Computed values

PBEsol gives Ta4Nb4Cr12CoNi3 (C2/m) a D_calc of 10.28 g/cm3, an average nearest-neighbor distance of 2.504 Å, a lattice parameter a of 9.863 Å, a lattice parameter b of 9.413 Å, a c lattice constant of 8.156 Å and a β (conventional cell) of 123.5 degrees.
r²SCAN predicts that Ba2AlGa3Se8 (Pm, no. 6) has a D_calc of 4.615 g/cm3, an average nearest-neighbor distance of 2.546 Å, a lattice parameter a of 6.276 Å, a lattice parameter b of 11.47 Å, a c lattice constant of 6.512 Å and a β (conventional cell) of 118.8 degrees.
r²SCAN gives Ta4Nb4Co (I4/mmm, no. 139) a D_calc of 12.42 g/cm3, an average nearest-neighbor distance of 2.775 Å, a lattice parameter a of 9.648 Å, a c lattice constant of 3.317 Å, a mean separation ⟨d⟩ between tantalum and its 14 closest neighbors of 3.017 Å and a mean separation ⟨d⟩ between niobium and its 14 closest neighbors of 2.996 Å.
PBEsol gives MgZnHg4Se6 (Cm, no. 8) a D_calc of 6.926 g/cm3, an average nearest-neighbor distance of 2.546 Å, a lattice parameter a of 7.371 Å, a lattice parameter b of 12.76 Å, a c lattice constant of 7.373 Å and a β (conventional cell) of 109.2 degrees.
HSE06 predicts that K4Pt2Te3Se (Cm, no. 8) has a D_calc of 5.287 g/cm3, an average nearest-neighbor distance of 2.925 Å, a lattice parameter a of 8.798 Å, a lattice parameter b of 10.27 Å, a c lattice constant of 7.856 Å and a β (conventional cell) of 116.9 degrees.
HSE06+D3 predicts that Nb2O5 (P2_1/m, no. 11) has a D_calc of 4.893 g/cm3, an average nearest-neighbor distance of 1.824 Å, a lattice parameter a of 6.648 Å, a lattice parameter b of 3.784 Å, a c lattice constant of 7.173 Å and a β (conventional cell) of 89.75 degrees. Experiment gives Nb2O5 (phase not stated) a density of 4.568 g/cm³ (single crystal, specific gravity, crystals from hydrosulphate fusion).
r²SCAN predicts that Co4CuAg5Al4 (P-1, no. 2) has a D_calc of 8.095 g/cm3, an average nearest-neighbor distance of 2.512 Å, a lattice parameter a of 4.636 Å, a lattice parameter b of 5.654 Å, a c lattice constant of 8.278 Å and a mean separation ⟨d⟩ between silver and its 12 closest neighbors of 2.775 Å.
HSE06 gives Zr4RuOs3Fe4Sn4 (P-43m, no. 215) a D_calc of 11.36 g/cm3, an average nearest-neighbor distance of 2.716 Å, a lattice parameter a of 6.329 Å, a mean separation ⟨d⟩ between ruthenium and its 8 closest neighbors of 2.785 Å and a mean separation ⟨d⟩ between osmium and its 8 closest neighbors of 2.756 Å.
r²SCAN predicts that Pb6Te3SeBr4 (P1, no. 1) has a D_calc of 6.402 g/cm3, an average nearest-neighbor distance of 3.043 Å, a lattice parameter a of 7.836 Å, a lattice parameter b of 9.052 Å, a c lattice constant of 9.143 Å and a mean separation ⟨d⟩ between tellurium and its 5 closest neighbors of 3.192 Å.
r²SCAN gives Al2GaPN2 (C2, no. 5) a D_calc of 4.449 g/cm3, an average nearest-neighbor distance of 2.058 Å, a mean separation ⟨d⟩ between phosphorus and its 6 closest neighbors of 2.428 Å and a mean separation ⟨d⟩ between nitrogen and its 6 closest neighbors of 2.185 Å.
r²SCAN+D3(BJ) gives Hf3TaS2Te3Se3 (Pm) a D_calc of 7.494 g/cm3, an average nearest-neighbor distance of 2.636 Å, a lattice parameter a of 8.894 Å, a lattice parameter b of 3.711 Å, a c lattice constant of 9.401 Å and a β (conventional cell) of 90.40 degrees.
r²SCAN gives MoWNi4Si6 (Pm, no. 6) a D_calc of 7.386 g/cm3, an average nearest-neighbor distance of 2.302 Å, a lattice parameter a of 5.186 Å, a lattice parameter b of 3.424 Å, a c lattice constant of 8.650 Å and a β (conventional cell) of 90.00 degrees.
r²SCAN gives Ba4Sn11Ge (Imm2) a D_calc of 6.420 g/cm3, an average nearest-neighbor distance of 3.099 Å, a lattice parameter a of 8.562 Å, a lattice parameter b of 13.50 Å, a c lattice constant of 8.630 Å and a mean separation ⟨d⟩ between germanium and its 5 closest neighbors of 3.007 Å.
r²SCAN gives Cu6AlSn (P-6m2) a D_calc of 8.362 g/cm3, an average nearest-neighbor distance of 2.581 Å, a mean separation ⟨d⟩ between tin and its 12 closest neighbors of 2.670 Å and a mean separation ⟨d⟩ between aluminum and its 12 closest neighbors of 2.646 Å.
r²SCAN gives La2YIrO7 (Ama2) a D_calc of 7.272 g/cm3, an average nearest-neighbor distance of 2.107 Å, a lattice parameter a of 7.582 Å, a lattice parameter b of 7.456 Å, a c lattice constant of 10.84 Å and a mean separation ⟨d⟩ between lanthanum and its 4 closest neighbors of 2.406 Å.
r²SCAN predicts that Ti4Au4Al3In (Imm2) has a D_calc of 9.691 g/cm3, an average nearest-neighbor distance of 2.657 Å, a lattice parameter a of 4.478 Å, a lattice parameter b of 11.57 Å, a c lattice constant of 7.776 Å and a mean separation ⟨d⟩ between aluminum and its 11 closest neighbors of 2.834 Å.